Computed values

formula  system  method  remark  binding energy E_b of the iridium 4f7/2 level with respect to the Fermi energy after calibration to one experimental line [eV]  ΔE_B(Ir 4f7/2) relative to the substrate line [eV]
Ir(111) (clean surface)  surface Ir atom (bonded to 9 Ir, and to C and Al of the adsorbate; 0.2 Å above the adsorbate-free surface's top heavy atom; one of 2 alike) beside intact adsorbed AlEt3, θ = 0.98 nm⁻²  RPBE ΔSCF on r²SCAN+rVV10 geometries  its lab check passed, but had no case like this; partly dissociated, with a bond stretched by over 18%  60.57  -0.24